Task: estimate the r2SCAN+rVV10//rev-vdW-DF2 result for the reaction IrO(MeCp)* → Ir(MeCp)* + O* on Ir(100) (remark: this method puts whole depositions too far uphill; an adsorbate's ring lies on the surface, and has nearly left its metal).
Answer: reaction energy E_rxn, non-interacting separate adsorbates -0.46 eV

Q: What does r2SCAN+rVV10//rev-vdW-DF2 give for the reaction PtO(Cp)* → PtO* + (Cp)* on Pt(111) (remark: this method puts whole depositions too far uphill; an adsorbate's ring lies on the surface, and has nearly left its metal)?
A: The reaction energy E_rxn, non-interacting separate adsorbates is -0.16 eV.

Task: estimate the r2SCAN+rVV10//rev-vdW-DF2 result for the reaction HiPr-amd* → iPr-amd* + H* on Al-terminated NiAl(100) (HiPr-amd: N,N'-diisopropylacetamidine, iPr-amd: N,N'-diisopropylacetamidinate) (remark: not checked against measurements).
Answer: reaction energy E_rxn, non-interacting separate adsorbates -0.45 eV

Task: estimate the RPBE//rev-vdW-DF2 result for the surface reaction Rh(CH2CHCH2)(CO)_ads → Rh(CH2CHCH2)_ads + CO_ads over Rh(100) (remark: this method puts whole depositions too far uphill).
Answer: reaction energy E_rxn, non-interacting separate adsorbates -0.15 eV